Simulation summary

crystal & system & theory & remark & reaction barrier from the adsorbed state [eV] & apparent activation energy relative to the separated reactants [eV] \\
\hline
($\bar{1}$11) facet of monoclinic HfO$_{2}$ bearing 2.3 terminal and 6.9 bridging chlorine atoms per square nanometer & reaction Cl* + RuO4 → RuO4Cl* (bound by one of its O in the place of that Cl), 1.31 nm² cell & ωB97M-V//r2SCAN+rVV10 & r2SCAN+rVV10 missed its lab check on barriers; includes the strain of a crowded layer & 1.41 & 1.03 \\